{"formula": "rhombohedral O6VY3", "sg": "R-3", "xc": "r²SCAN+U", "capacity on filling it with Li [mAh/g]": 32}